First-principles data

SrMn2Sn2 (space group I4/mmm) by DFT (PBEsol) → formation energy -0.13 eV per atom
SrPb2O2Br2 (space group C2/m) by r2SCAN+rVV10 → formation energy -1.86 eV per atom
YNi2Al3 (space group P6/mmm) by DFT (r2SCAN) → formation energy -0.67 eV per atom
Sc6SiGeC2 (space group Fm-3m) by DFT-LDA → formation energy -0.80 eV per atom